Calculated properties

Calculations on a sheet of Ta2S with r²SCAN+D3(BJ)-ATM yield a workfunction of 3.9 eV.